Simulation summary

- beta-Si3N4 [P63/m], -2.4% uniaxial strain along [1-100]: PBEsol calculated band gap 4.04 eV; vs lab value: unstrained Si3N4 (amorphous): band gap = 5.0 eV (stoichiometric)
- ZnO [F-43m]: LDA calculated band gap 0.71 eV; vs lab value: band gap = 3.27 eV (zinc blende)
- Co<sub>3</sub>InPbS<sub>2</sub> [R-3m, no. 166], -4.5% biaxial (0001) strain at constant perpendicular cell length: PBE (remark: doubtful: the gap is so narrow that the bands may be crossed or inverted) calculated band gap 0.09 eV
- VSn2S2Se4 [Cm], +1.5% biaxial strain in the (001) plane: PBE+D3(BJ) calculated band gap 0.00 eV